First-principles data

ordered AlAs0.5Sb0.5 (space group P3m1, no. 156), neutral V(As) (site 1 of 2), 32-atom host supercell, chemical potentials taken from the elemental phases by DFT-PBEsol -> defect formation enthalpy ΔH_f 3.4 eV
Ta2W3MoN6 (space group Cm, no. 8), neutral V(N) (next to 1 Ta and 5 W), 36-atom host supercell, chemical potentials taken from the elemental phases by MACE-MPA-0 (machine-learned potential) -> defect formation enthalpy ΔH_f 1.7 eV
Mg2Si (space group P4/nmm), neutral O interstitial, 24-atom cell, Mg-rich by vdW-DF (remark: doubtful: it includes the strain energy of another functional's geometry) -> defect formation enthalpy ΔH_f -3.6 eV
Sc3Au2CuZn3 (space group P-62m), (10-10) surface, 12.2 Å film by DFT-HSE06 -> density of states within about 0.2 eV of the Fermi energy 0.577 states/eV per atom
(100) PdCuIn4 surface (space group I422, no. 97), thickness t = 6.6 Å by DFT-HSE06 (remark: doubtful: it includes the strain energy of another functional's geometry) -> surface energy γ 0.7 J m-2
MnPd10 (space group C2/m), (001) surface, 11.8 Å film by vdW-DF2 -> density of states within about 0.2 eV of the Fermi energy 1.667 states/eV per atom, DOS spin polarization near E_F 2.70 %, maximum local spin moment 3.788 μB
(11-20) ZnIn4P4S surface (space group R3m, no. 160), thickness t = 6.2 Å by WC -> E_vac − E_VBM 5.2 eV
InGaSe3 (space group Cc, no. 9) by r²SCAN+D3(BJ)-ATM -> atomic volume 27 Å³ per atom
(110) MgNbZn2 surface (space group P4/mmm, no. 123), thickness t = 6.2 Å by DFT-PBEsol -> work function 3.9 eV
IrRh2NiAl4 (space group Amm2, no. 38) by DFT-r2SCAN -> density of states within about 0.4 eV of the Fermi energy 0.403 states/eV per atom
CdHg3Zn2Te6 (space group Pm, no. 6), Se(Te) (site 3 of 6), 1-in-12 replacement by PBE0 -> calculated largest spacing between adjacent energy levels near the Fermi level 1.253 eV, calculated energy gap between occupied and unoccupied states 1.253 eV
(100) Sr2AlGeAs surface (space group P21/m, no. 11), thickness t = 14.6 Å by HISS -> calculated E_gap 0.7 eV